| Compound | Space group | Functional | Phonon-limited electrical resistivity at 300 K in the lowest-resistivity direction [μΩ cm] |
|---|---|---|---|
| Pb3AuBa | #107 | DFT (r2SCAN) | 21.67 |